DFT results

- rock-salt ZnO (Fm-3m), +1.5% uniaxial strain along [001], other dimensions held: sX-LDA theoretical band gap 2.9 eV [expt.: unstrained ZnO (phase not stated): band gap = 3.37 eV (bulk literature value)]
- cubic TiRuFeGe (F-43m, #216): rev-vdW-DF2 (remark: doubtful: the gap is so narrow that the bands may be crossed or inverted) theoretical band gap 0.1 eV
- Ru5Rh3 (Im-3m): AM05 theoretical band gap 0.0 eV
- HI3 (P21/m), at 1.5 GPa: sX-LDA theoretical band gap 1.0 eV
- tetragonal CuCd2GaS4 (I-42m, #121), -0.5% uniaxial strain along [001]: HSE theoretical band gap 1.9 eV
- TiNBr (R-3m), +1.5% biaxial strain in the (0001) plane: r2SCAN+D3(BJ) theoretical band gap 0.8 eV
- ZrO2 (I41/amd), on the lattice of PbO2: HSE theoretical band gap 5.1 eV [expt.: unstrained ZrO2 (phase not stated): band gap = 5.8 eV (indirect)]
- Pd9NiSb2 (P4/mmm): PBEsol+DMFT theoretical band gap 0.0 eV
- triclinic MgCdHg2Se4 (P-1, #2), +1.2% biaxial strain in the (010) plane: HSE theoretical band gap 2.1 eV
- monoclinic C6H15N3O7 (P21, #4), at 1.5 GPa: HSE06+D3(BJ) theoretical band gap 5.8 eV
- hexagonal Cd3PtGa3Ge2 (P-62m, #189), at 3 GPa: GGA-PBEsol theoretical band gap 0.0 eV
- gallium(III) antimonide, on the lattice of InSb: HSE theoretical band gap 0.0 eV [expt.: unstrained GaSb (cubic, F-43m): band gap = 0.72 eV (300 K)]